When Mg34SiTe36 (P-4m2, No. 115) is calculated with r2SCAN+rVV10, the volume per atom is 33.4 Å3/atom.
When H8Si9C4O15F6 (P1, No. 1) is calculated with G0W0 from r2SCAN, before the exciton, the computed G0W0 band gap without excitonic effects is 7.61 eV.
When Lu6Hf2WC8 (P-31m, No. 162) is calculated with r²SCAN, the maximum local moment m_max is 0.03 μ_B, the saturation magnetic polarisation J_s is 0.04 T and the absolute spin polarisation at the Fermi level is 23 %.
We ran HSE on Gd2MgZrO6 (P2_1/c, No. 14) and found that its clamped-ion dielectric permittivity ε(∞) is 4.00, its frequency of the softest optical mode at the Brillouin-zone center is 79 1/cm and its frequency of the highest optical mode at the Γ point (LO–TO splitting included) is 685 1/cm.
When chalcopyrite ZnSnN2 is calculated with DD-r2SCANH with spin-orbit coupling, the offset of the lowest direct gap above the band gap computed with DD-r²SCANH is 0.00 eV.
When Ti8Mn2Fe3Ir3Pb2 (I4/mmm) is calculated with r²SCAN, the density is 9.25 g/cc, the energy above the convex hull of competing phases is 77 meV atom⁻¹, the E_coh per atom is 5.14 eV atom⁻¹ and the electronic DOS g(E_F) is 0.58 per eV per atom.
When a (100)-oriented surface of AcCoSi3 (I4mm, No. 107) (spin polarisation off) is calculated with r²SCAN, the surface energy is 1.15 J/m².
We ran GGA-PBEsol on ScTi3Sn7SbO16 (C2/m, No. 12) and found that its density is 5.42 g/cc and its energy above the convex hull of competing phases is 25 meV atom⁻¹.
We ran r²SCAN on OsPd8Au3Sn12 (P2/m, No. 10) and found that its rigidity modulus is 29 GPa and its E is 81 GPa.
When CsSe4S5 (P-1, No. 2) is calculated with r2SCAN+rVV10, the density is 3.33 g/cc, the energy above the convex hull of competing phases is 66 meV atom⁻¹ and the E_coh per atom is 2.91 eV atom⁻¹.
We ran r²SCAN on Y5Hf3N8 (R-3m, No. 166) and found that its total magnetic moment per atom is 0.00 μ_B/atom.
We ran HSE on KB4CN3 (P-6m2, No. 187) and found that its computed smallest direct gap is 2.41 eV.
We ran r²SCAN on In4Se5S (I-4m2) and found that its computed E_g is 0.64 eV.
When Pt5Te6 (R-3m, No. 166) is calculated with r2SCAN+D4, the heat of formation is -0.40 eV atom⁻¹.
When Cd4Ge3SiP8 (P-4, No. 81) is calculated with r²SCAN, the rigidity modulus is 40 GPa and the E is 101 GPa.
When Mg2Hg8SeS9 (P-4m2, No. 115) is calculated with r2SCAN+rVV10, the density is 6.64 g/cc, the energy above the convex hull of competing phases is 49 meV atom⁻¹ and the E_coh per atom is 2.48 eV atom⁻¹.
When the (001) surface of HgCd(SH)SCl (P21/m) is calculated with r2SCAN+rVV10, the semi-local DFT ionization potential (IP) is 5.87 eV and the electron affinity χ from a semilocal functional is 4.33 eV.
When the (001) surface of NiPtP4 (P21/c) (slab: large) is calculated with the study of adsorption in HSE06+D4 (starting from r2SCAN+rVV10's structures), the E_ads of CO (HSE06+D4) is -0.67 eV.
When a (010)-oriented surface of InNb2MoO6 (Amm2, No. 38) is calculated with r²SCAN, the molecular H2 adsorption energy (DFT, r2SCAN) is -0.23 eV.
When a (100)-oriented surface of TlLaMo2O8 (I-4, No. 82) is calculated with r²SCAN, the surface energy is 0.55 J/m².
When CuInMo2O8 (P-1, No. 2) is calculated with r²SCAN, the density is 4.08 g/cc, the energy above the convex hull of competing phases is 41 meV atom⁻¹ and the E_coh per atom is 5.16 eV atom⁻¹.
We ran r²SCAN on Ag2Se (P212121) and found that its heat of formation is -0.13 eV atom⁻¹. When Ag2Se (P212121) is measured, the formation enthalpy is -38 kJ/mol (298 K).
We ran HSE on Ag2CuPS4 (I-42m, No. 121) and found that its computed band gap in the presence of spin-orbit coupling is 1.69 eV and its energy above the convex hull of competing phases is 56 meV atom⁻¹.
When a (10-14)-oriented surface of Mg3Ga3N5 (R3m, No. 160) is calculated with r²SCAN (remark: may be polar), the surface energy is 1.85 J/m².
We ran r2SCAN+rVV10 on Sn2TaF9 (P2_13, No. 198) and found that its density is 4.62 g/cc, its energy above the convex hull of competing phases is 28 meV atom⁻¹ and its E_coh per atom is 4.87 eV atom⁻¹.
We ran r²SCAN on GaTiW3Si8N16 (P-6m2, No. 187) and found that its rigidity modulus is 53 GPa and its E is 137 GPa.
We ran r²SCAN on LiTaO2 (P63/mmc) and found that its density is 9.63 g/cc, its energy above the convex hull of competing phases is -28 meV atom⁻¹ and its E_coh per atom is 6.39 eV atom⁻¹.
When a (110)-oriented surface of Cu3Au-type PaIr3 is calculated with r²SCAN, the surface energy is 2.56 J/m².
When the V_N^{×} defect in HfTi3N4 (Cmmm, No. 65) is calculated with r²SCAN, the change in net spin moment caused by a single vacancy is 0.00 μ_B.
When the (102) surface of NiPd3Pt2 (P4/mmm) is calculated with r²SCAN, the work function φ is 5.08 eV.
When ScTi5N4 (Fddd) is calculated with GGA-PBEsol, the heat of formation is -1.68 eV atom⁻¹.
We ran DFT-LDA on CuAsTe (Pnma, No. 62) (compare: mixture) and found that its DFT-LDA atomic volume is 23.43 Å3/atom and its LDA formation energy is 0.003 eV atom⁻¹.